Simulation summary

crystal & space group & functional & refractive index at long wavelengths & electronic permittivity & refractive index at 589 nm & birefringence at long wavelengths & birefringence at 589 nm & onset of direct absorption at 1 per μm [eV] \\
\hline
SnHgAg2Te3S & Cm & r2SCAN shifted to the HSE06 gap + spin-orbit coupling & 3.45 & 11.9 & 3.13 & 0.289 & 0.345 & 0.47 \\